First-principles data

compound  symmetry  case  theory  result
trigonal tin carbide  #156  -  HSE06@PBE  calculated VBM–CBM gap 1.40 eV
orthorhombic As1 Ga1 In1 P1  #24  -  PBEsol  distance from gallium to the furthest atom in its first coordination sphere 2.475 Å
monoclinic hafnium tetrachloride  #13  uniaxial strain ∥ [001]: +1%  PBE+D3(BJ)  calculated VBM–CBM gap 3.85 eV
trigonal As2 In4 P1 Sb1  #156  ordering with P3m1 symmetry, 40% of pairs unlike  PBEsol  mean atomic volume 29.0 Å³ per atom